Computed values

Mn adatom on Pd(100)
functional: r²SCAN+rVV10
remark: this method missed its lab check on barriers; the slab's magnetism may be an artefact
activation energy for adatom hopping along the easiest direction: 0.758 eV
barrier for replacement of a surface-layer atom by the adatom (exchange process): 0.886 eV